First-principles data

Compound	System	Functional	Remark	Vertical emission energy if radiative (hole capture at charge -3) [eV]
m-hafnium oxide	substitutional arsenic impurity at the hafnium site, total magnetization (μB): 1 for q = -2, 0 for q = -3	DD-r2SCAN	one charge is never the lowest (negative U); the same atoms are lower as another defect; the host also self-traps holes; such values missed their lab check	4.37